First-principles data

At the LAK on r²SCAN geometries level, a Ga atom (bonded to 5 O; to 6 O without the defect; 3.26 Å from the defect) at interstitial H (charge -1; as a hydroxyl; nearest metals Ga at 2.5 Å, Ga at 2.5 Å, Ga at 2.7 Å, Ga at 2.9 Å and Ga at 3.1 Å) in amorphous Ga2O3 (remark: such values missed their lab check; a learned potential made the glass; metals trap two of the electrons) shows a ⁷¹Ga quadrupole coupling C_Q (eQV_zz/h) of -6.6 MHz.